At the HSE06 on r2SCAN geometries level, a Ga atom (bonded to 4 O; 2.80 Å from the defect) at an O vacancy (charge +2; the missing O was bonded to 1 In, 1 Ga and 2 Zn; nearest metals Zn at 2.4 Å, In at 2.4 Å, Zn at 2.6 Å, Ga at 2.8 Å and Ga at 3.6 Å) in In-Ga-Zn oxide (amorphous, 1:1:2 metal atomic ratio) (remark: such values missed their lab check; a learned potential made the glass; includes a lasting rearrangement of the glass) shows a gallium-71 quadrupolar coupling C_Q of 30.0 MHz. According to r2SCAN molecular dynamics, one impact of a neutral 50 eV Ar atom on bare (111) face of Cu (normal incidence, aimed 0.1 Å from the center of the widest gap in the top layer, impact parameters 1.36 and 1.47 Å to two top-layer Cu atoms, slab temperature 0 K, depth measured from the topmost host atom (negative above it)) (remark: one trajectory, not a mean) has a depth of the impinging particle after 22.7 fs of simulation time of -0.49 Å, a depth of the impinging particle after 29.2 fs of simulation time of 0.14 Å, a depth of the impinging particle after 90.4 fs of simulation time of 1.72 Å, a depth of the impinging particle after 213.7 fs of simulation time of 0.06 Å, a depth of the impinging particle after 301.7 fs of simulation time of -2.52 Å and a depth of the impinging particle after 353 fs of simulation time of -4.46 Å. At the r2SCAN on rescaled RPBE geometries level, Nᵢ in Co (Fm3̄m, #225) (ferromagnetic, lowest-energy site, N coordinated by 6 Co, referenced to NH₃ with H₂ released) (remark: the same calculation in RPBE missed its lab check on heats of solution; this functional tends to overestimate metals' moments) shows a solution energy without ZPE correction of 2.11 eV and a ZPE-corrected solution energy (ZPE from RPBE) of 1.69 eV. At the optB88-vdW//rev-vdW-DF2 level, the reaction O2* → 2 O* on Si-terminated tetragonal MoSi2(112) precovered with 12.1 O per nm² (1.24 nm² cell) (remark: not checked against measurements; the surface itself rearranges; it may split as it lands; the layer rearranges into a higher form than its reference, and a lower one may exist; the layer has a lower arrangement that the search missed; may include a further rebuilding of the surface) shows a reaction energy relative to isolated adsorbed species, without coadsorbate interactions of -3.04 eV. According to ωB97X-D3(BJ), gaseous Rh(iPr-amd)(CO)2⁺ (doublet, cation of: dicarbonyl(N,N'-diisopropylacetamidinato)rhodium) has a N–Rh–N angle of 63 degrees. At the B2GP-PLYP-D3(BJ)//ωB97X-D3(BJ) level, the gas-phase dissociative ionization e⁻ + Mo(NtBu)(OH) → Mo(NtBu) + OH⁺ + 2 e⁻ (remark: not checked against measurements; a ground state's spin is unsure; spin-contaminated) shows a 0 K thermochemical threshold energy of 18.05 eV. According to PBEsol on HSE06 geometries, Mo_Si in diamond cubic Si (charge -1, spin 1/2, about D2d symmetry, nucleus: Si with 4 Si at 2.36 Å, 6.67 Å from the atom with the most spin, mean of 8 alike) has a spin-up minus spin-down electron count in the atom's Voronoi cell of 0.000 electrons. According to DFT-r2SCAN, Lu on Al's site paired with one Al vacancy in Al2Lu (Fd-3m) (remark: not checked against measurements) has a migration activation volume of 7.3 Å^3, a ν0 (Vineyard) of 3.2 THz and a magnitude of the imaginary frequency at the saddle point of 4.3 THz.